First-principles data

crystal, system, theory, result
180° wall with an (100) wall plane in the polar o-phase (Pca2_1) of HfO2, with the tetragonal pattern reversed and the polar layers shifted by half a cell, r²SCAN+rVV10, "avg. Hf bond length, mid-domain 2.143 Å; mean bond length d_av of Hf in the domain-wall layer 2.175 Å; mean bond length about Hf atoms at the energy maximum along the wall-migration path 2.175 Å"
180° wall with an (010) wall plane in the polar o-phase (Pca2_1) of Hf0.5Zr0.5O2, "with the tetragonal pattern reversed and the polar layers in register, which is locally Pbca, cations ordered in planes that alternate along c, at +1% biaxial strain across the polar axis", r²SCAN+rVV10, "avg. Hf bond length, mid-domain 2.154 Å; avg. Zr bond length, mid-domain 2.169 Å; mean bond length d_av of Hf in the domain-wall layer 2.151 Å; mean bond length d_av of Zr in the domain-wall layer 2.167 Å; mean bond length about Hf atoms at the energy maximum along the wall-migration path 2.143 Å; mean bond length about Zr atoms at the energy maximum along the wall-migration path 2.158 Å"